rev-vdW-DF2 gives the AbC BaC-stacked antiparallel heterobilayer of CdI₂-type ZnBr₂ (top) and ZrS₂ (bottom) (sites lettered from the bottom, anions in capitals, strained to a common lattice) (remark: not checked against measurements; sensitive to the choice of valence shells) an E_tot − E_tot(AbC AcB stacking) of 11.16 meV per unit cell and a vertical distance between the nearest atomic planes of adjacent layers of 3.160 angstrom.

PBEsol predicts that the band of the antisymmetric deformation of CH3 bonded to C (2 modes per cell) at the reacting site before the step O-Ru(EtCp)* + N2H4 → O-Ru(NHNH2)* + EtCpH (earlier: Ru(EtCp)(dmpd) binds at O-H and loses dmpd as Hdmpd; dmpd = 2,4-dimethylpentadienyl) on Q³ α-cristobalite SiO₂(101) surface (4.9 SiOH nm⁻²) (1.6 nm² cell) (remark: such values missed their lab check in r2SCAN+rVV10; another conformer than in r2SCAN+rVV10) has a mean harmonic wavenumber weighted by IR intensity of 1426 1/cm.

rev-vdW-DF2 predicts that the band of the antisymmetric Si-C stretch of CH3 bonded to Si (mixed with the rock of CH3 bonded to Si; 2 modes per cell) at the reacting site after the step SiMe3(NMe2) → SiMe3* + NMe2* on adsorbate-free monoclinic ZrO₂(1̄11) (1.3 nm² cell) (remark: the product may have lower forms) has an average bond length for the stretching mode of 1.878 angstrom.

RPBE-D3//r2SCAN+rVV10 gives AlEt3 adsorbed on bare β-Si3N4(0001) (coverage 0.67 per nm², intact) (remark: not checked against measurements; counts from the monomer, though the vapour can be largely dimers; the surface is metastable, as it has a lower form; at best metastable, as a reacted form is lower in r2SCAN+rVV10) a ΔE_ads (negative means binding) of -3.62 eV.

r2SCAN predicts that antipolar orthorhombic (Pbca) Hf0.5Zr0.5O2 with Al on 6.25% of the cation sites and H on 3.12% of the anion sites (stress-free, one quasi-random Hf15Zr15Al2O62H2 cell) (remark: not checked against measurements) has a shortest axis of the pseudocubic unit cell of 5.008 angstrom, a middle pseudocubic lattice parameter of 5.044 angstrom and a pseudocubic long-axis length of 5.215 angstrom.

r2SCAN predicts that substitutional Mn on the Ga site in GaAl₃P₄ in P4̄3m (an ordered alloy) has a N_unpaired (q = +1) of 3, a N_unpaired (q = 0) of 4, a N_unpaired (q = -1) of 5, an on-site magnetic moment of Mn in the +1 charge state, integrated over the PAW sphere of 3.42 Bohr magnetons, an on-site magnetic moment of Mn in the 0 charge state, integrated over the PAW sphere of 3.82 Bohr magnetons and an on-site magnetic moment of Mn in the -1 charge state, integrated over the PAW sphere of 4.19 Bohr magnetons.

PBEsol predicts that Ge at the Σ17(410)[001] STGB in fcc Cu (one solute atom per 0.79 nm²) (remark: the same calculation in r2SCAN missed its lab check) has a segregation energy at the most stable site, relative to a substitutional site in bulk Cu (negative = favorable segregation) of -0.36 eV.

r2SCAN+rVV10//rev-vdW-DF2 predicts that NH₂* on C₂H₅-precovered Ru(0001), 5.9 C₂H₅ nm⁻² (1.02 nm² cell) (remark: the same calculation in rev-vdW-DF2 missed its lab check on clean surfaces) has a formation energy referenced to gas-phase NH₃ and H₂ of -0.08 eV and a ΔΔE_ads vs. clean surface (positive = weaker binding) of 0.74 eV.

rev-vdW-DF2 gives the reaction AlH2(dmap)* → AlH2* + dmap* on Al-terminated Ni2Al3(10-11) (dmap: 1-dimethylamino-2-propoxide) (remark: this method puts whole depositions too far uphill) a reaction energy at infinite separation of the adsorbed species of 0.15 eV.

r2SCAN with semicore states predicts that an In atom (bonded to 5 O at 2.08 to 2.15 Å) in In-Ga-Zn oxide (amorphous, 5:1:6 metal atomic ratio) (defect-free, quenched sample 5) (remark: such values missed their lab check, which had only other elements; a learned potential made the glass) has a ¹¹⁵In nuclear quadrupole coupling constant (C_Q) of 277 MHz.

HSE06 predicts that interstitial O near the interface of Al2O3 on cation-terminated In0.5Ga0.5As(001) (6.0 Å into the In0.5Ga0.5As from interface 2, the lower cation-terminated (001) face of In0.5Ga0.5As against Al2O3, bonded to 1 As + 1 Ga + 1 In at charge +2, bonded to 2 Ga + 2 In at charge -2) (remark: one site in one model; a metastable level; its depth differs with its charge; this method missed its lab check; includes rebonding) has a ΔQ between the relaxed geometries of charge states +2 and +1 of 25.3 amu^½ Å.

HSE06 on r2SCAN geometries gives an O atom (bonded to 1 In and 2 Ga; 3.05 Å from the defect) at interstitial H (charge -1; as a hydroxyl; nearest metals Zn at 2.4 Å, Ga at 2.5 Å, Zn at 2.6 Å, Ga at 2.6 Å and In at 3.1 Å) in In-Ga-Zn oxide (amorphous, 1:4:1 metal atomic ratio) (remark: such values missed their lab check; a learned potential made the glass; metals trap two of the electrons, and in HSE06 such forms are almost never as stable as charge +1; includes a lasting rearrangement of the glass) a ¹⁷O C_Q of 5.56 MHz.

r2SCAN ΔSCF on r2SCAN+rVV10 geometries gives an F atom (in F5W; bonded to W; accepting an H bond from O; one of 4 alike) of the adsorbed product of the step O-H* + WF6 → O-WF5* + HF on 4H-SiC(0001) surface whose top silicon atoms each carry one chemisorbed OH (coverage 1.02 per nm²) (remark: not checked against measurements; an idealized termination; the product may have lower forms) an initial-state contribution to the F 1s core-level shift relative to F bonded to W in gas-phase WF₆ of -1.12 eV.

HSE06//r2SCAN+rVV10 gives the removal of one surface atom as GeCl(g) on Si₀.₅Ge₀.₅(100)-p(2×2) buckled dimers + 4.9 Cl/nm² (adsorbed on the bare surface) (1.23 nm² cell) (remark: not checked against measurements; an upper bound; one random arrangement of the alloy) a removal energy at the easiest site found, with any ligands taken from the surface of 4.73 eV.

r2SCAN gives an O atom (neighbours Zn at 1.99 Å (which has 4 O), In at 2.08 Å (5 O), In at 2.14 Å (5 O); 2.47 Å from the defect) at an O vacancy holding one H (charge -1; as H on metal; the missing O was bonded to 2 In and 2 Zn; nearest metals In at 1.9 Å, Zn at 2.1 Å, Zn at 2.1 Å, In at 2.2 Å and Zn at 3.5 Å) in indium zinc oxide (amorphous, 1 In per 2 Zn) (remark: not checked against measurements; a learned potential made the glass; it may ionize in a larger cell; metals trap two of the electrons, and in HSE06 such forms are almost never as stable as charge +1; without the cell's charged background, about 0.2 eV higher per unit of positive charge; with the core hole its sign may differ) an O 1s binding energy shift in the initial-state approximation, relative to the O mean in the pristine film of -0.38 eV and a change in the atom's initial-state O 1s binding energy on introducing the defect of 0.24 eV.

r2SCAN+rVV10 predicts that the etch step *AlF2 + *O + HF(g) + HF(g) → *AlF2-F + *O-H + HF(g) (HF splitting its H-F bond over AlF2 and O, with a second HF as the proton's relay) on fluorinated α-Al2O3(0001), with 5.1 terminal F and 5.1 bridging F per nm² (1.37 nm² cell) has a slab HOMO energy vs. vacuum before the reaction step of -10.28 eV and a LUMO level of the slab before the etch step (E_vac = 0) of -3.75 eV.

r2SCAN with semicore states predicts that an O atom (bonded to 3 Ga at 1.85 to 2.02 Å) in amorphous In-Ga oxide (In:Ga = 1:5) (defect-free, quenched sample 8) (remark: such values missed their lab check; a learned potential made the glass) has a ¹⁷O C_Q of 6.93 MHz.

HSE06 gives the vacancy–Li complex (V(O)–Li(Ga)) in monoclinic Ga₂O₃ (charge -1, spin 1/2, on the O site with 3 Ga at a mean 1.91 Å and the Ga site with 6 O at a mean 2.00 Å, about C1 symmetry, nucleus: Ga with 3 O at 1.85 to 1.90 Å, with the most spin) (remark: this charge is never the stable one; the isotropic part lacks core polarization) a ⁶⁹Ga principal hyperfine coupling constant (smallest in magnitude) of 2936 MHz, a gallium-69 hyperfine parameter along the principal axis of second-strongest coupling of 2937 MHz and a ⁶⁹Ga principal hyperfine coupling constant (largest in magnitude) of 3193 MHz.

HSE06 predicts that interstitial H near the interface of amorphous SiO2 on β-Ga2O3(-201) (5.2 Å into the β-Ga2O3 from interface 1, bonded to 1 O at charge +1, bonded to 1 Ga at charge -1) (remark: one site in one model; the H stays a proton, with its electrons on the stack's own atoms) has a net magnetic moment (spin only) in charge state 0 of 1 Bohr magnetons, a minimum bond length at the H atom (H–O bond), charge state 0 of 1.002 angstrom, a q_IAO(H), charge state 0 of 0.32 e and a largest Hirshfeld atomic magnetic moment, on Ga, in charge state 0 of 0.28 Bohr magnetons.

PBE0-D3(BJ)//ωB97X-D3(BJ) gives the gas-phase protolysis Rh(CH3O)2Cl + CH3OH → Rh(CH3O)3 + HCl (remark: the same calculation in ωB97M-V missed its lab check on transition metals' reaction enthalpies) a heat of reaction ΔH at 298 K of 56.4 kJ mol⁻¹.

binary-encounter-Bethe (BEB) theory on Hartree-Fock orbitals with an ωB97M-V threshold predicts that gaseous HfF(NH3) (name: amminefluorohafnium) (remark: not checked against measurements; its ionization threshold is unsure) has an ionization rate constant Kiz for Maxwellian electrons at Te = 2 eV of 3.7e-15 m³/s.

PBEsol on r2SCAN geometries predicts that amorphous Ta₂N with one added Pt atom (relaxed from the largest voids, mean over sites) (remark: not checked against measurements; a learned potential made the glass; an estimate, as the glass settled further at some sites) has a solution energy referenced to bulk Pt of -0.83 eV.

harmonic transition-state theory on optB88-vdW//rev-vdW-DF2 gives the reaction Rh(CH2CHCH2)3* → Rh(CH2CHCH2)2(CH2CHCH)* + H* on Rh(211) precovered with 11.2 H per nm² (1.78 nm² cell) (remark: the same calculation in rev-vdW-DF2 missed its lab check on clean surfaces' barriers; any barrier to entering the layer is left out; only an estimate, as no saddle converged; may be too fast, as any rise to the separated fragments isn't counted) a decadic logarithm of the reactive sticking coefficient at 300 °C in the absence of blocking by the layer of 0.0.

PBE0-D3(BJ)/SMD//B3LYP-D4 gives the aqueous-phase attack of the OH⁻ ion that cleaves the Si–N bond of Si(OH)₃-NHSiH₃ (a cluster representing silicon nitride) (2 further explicit waters, etchant at 1 mol/L, associative path) (remark: this method missed its lab check; the change with temperature is unreliable; ωB97M-V's Si-N barriers are far below those from measured etch rates) a log10 of the pseudo-first-order Eyring rate constant per bond in s⁻¹ at 80 °C and 1 mol/L etchant of 4.4.